Calculated properties

With PBEsol, we obtain for Pb substituting for In in La3RuIn (R3c) (1 in 6) a substitution energy E_sub of -0.32 eV.

With r2SCAN, we obtain for N_{O} (site 1 of 4) in W2MgO6 (Pmn21, #31) (sublattice concentration 1/24) a substitution energy E_sub of 2.36 eV.

With TM, we obtain for a vanadium-on-Fe substitution (next to 4 Al and 4 Fe) in D03-ordered triiron aluminide (sublattice concentration 1/24) (remark: doubtful: it includes the strain energy of another functional's geometry) a substitution energy E_sub of 0.19 eV.

With r²SCAN+rVV10, we obtain for Pb_{Al} (site 1 of 2) in Al2Ga5InAs8 (R3m, #160) (sublattice concentration 1/6) a substitution energy E_sub of 2.18 eV.

Calculations on Ta_{W} in omega-tungsten diboride (sublattice concentration 1/16) with PBEsol yield a substitution energy E_sub of -1.06 eV.

With HSE06, we obtain for S_{Sb} (next to 2 Ga and 2 In) in Ga4InP2Sb3 (Cm, #8) (sublattice concentration 1/9) a substitution energy E_sub of -0.10 eV.

Calculations on In_{Sn} in wurtzite-stannite SnHgAg2S4 (sublattice concentration 1/4) with r²SCAN+D3(BJ)-ATM (remark: doubtful: it includes the strain energy of another functional's geometry) yield a substitution energy E_sub of 0.07 eV.

Calculations on Pb_{Sc} (site 2 of 3) in Sc5YN6 (P4/mmm, #123) (sublattice concentration 1/20) with AM05 (remark: doubtful: it includes the strain energy of another functional's geometry) yield a substitution energy E_sub of 6.58 eV.